Calculated properties

optB88-vdW//rev-vdW-DF2 run on reaction Ta((CH3)3CN)(N(CH3)2)3(NH2)* → Ta((CH3)3CN)(HN(CH3)2)(N(CH3)2)2(NH)* on N-terminated ε-TaN(10-11) (remark: this method puts whole depositions too far uphill) finished: ΔE_r (each adsorbed species calculated separately) = -0.03 eV
optB88-vdW//rev-vdW-DF2 run on elementary step CH3C(CH)N* + * → CH3CN* + CH* on W(110) (remark: not checked against measurements) finished: ΔE_r (each adsorbed species calculated separately) = -0.84 eV
optB88-vdW//rev-vdW-DF2 run on reaction cyclo[CH(SiCl)CHCHCHCH]* → cyclo[CH(Si)CHCHCHCH]* + Cl* on Si-terminated hexagonal MoSi2(10-11) (remark: not checked against measurements) finished: ΔE_r (each adsorbed species calculated separately) = -0.40 eV
RPBE//rev-vdW-DF2 run on the reaction CCN* → CN* + C* on Si-terminated IrSi(011) (axes b < a < c) (remark: not checked against measurements) finished: ΔE_r (each adsorbed species calculated separately) = 0.61 eV
optB88-vdW//rev-vdW-DF2 run on CH2C(O)CHC(C)O(a) → CH2C(O)CHCO(a) + C(a) on the cobalt (0001) surface (remark: not checked against measurements) finished: ΔE_r (each adsorbed species calculated separately) = 0.25 eV
r2SCAN+rVV10//rev-vdW-DF2 run on BH2OC(CF3)(CHC(CF3)(O))* → BHOC(CF3)(CHC(CF3)(O))* + H* on Cu(111) (remark: not checked against measurements) finished: ΔE_r (each adsorbed species calculated separately) = -0.01 eV
rev-vdW-DF2 run on elementary step MoO2(C2H4)Cl* + * → MoO2Cl* + C2H4* on Mo(110) (remark: this method puts whole depositions too far uphill) finished: ΔE_r (each adsorbed species calculated separately) = -0.19 eV
RPBE//rev-vdW-DF2 run on the reaction cyclo[CH2CH2CH2CH2CH2CH]* → cyclo[CH2CH2CH2CH2CHCH]* + H* on Rh(111) (remark: not checked against measurements) finished: ΔE_r (each adsorbed species calculated separately) = -0.21 eV
optB88-vdW//rev-vdW-DF2 run on the reaction CH2CH* → CH2* + CH* on Si-terminated ZrSi2(021) (axes c < a < b) (remark: not checked against measurements) finished: ΔE_r (each adsorbed species calculated separately) = -0.13 eV
rev-vdW-DF2//r2SCAN+rVV10 run on amorphous Al2O3 with 7.2 OH per nm², reaction O-[C6H15Si]* + MoCl5 → O-MoCl4* + [C6H15Si]Cl at a full inhibitor layer of butyl(dimethylamino)dimethylsilane (bound by SiMe2(nBu)(NMe2) + H* → SiC6H15* + C2H7N; 2.7 per nm²), less one molecule per cell,, 1.11 nm² cell (remark: not checked against measurements; one patch of a glass that a learned potential made; the reference layer relaxed to a lower form; the slab has a lower form) finished: reaction energy with the products still adsorbed, referenced to the separated reactants = -1.23 eV, overall reaction energy, separated reactants to separated products = -1.07 eV
rev-vdW-DF2 run on reaction TiF* + H* → Ti* + HF* on Si-terminated C49-TiSi2(021) (axes a < c < b) (remark: this method puts whole depositions too far uphill) finished: ΔE_r (each adsorbed species calculated separately) = 2.39 eV
rev-vdW-DF2 run on Al(CH3)* → Al* + CH3* on Ni(111) (remark: this method puts whole depositions too far uphill) finished: ΔE_r (each adsorbed species calculated separately) = 0.59 eV